[r2SCAN+rVV10 with HSE06 band edges] SnNbF7 [P21/m, monoclinic], F vacancy defect, Wyckoff position 2e (0.38, 0.25, 0.42), at the chemical potential limit most favorable to the defect (remark: By its imaginary polar vibration the perfect crystal would distort at 0 K, and these numbers are for the undistorted form): formation energy with Fermi level at valence band top (charge +1) = -2.67 eV, formation energy with Fermi level at valence band top (charge 0) = 0.67 eV, formation energy with Fermi level at valence band top (charge -1) = 4.79 eV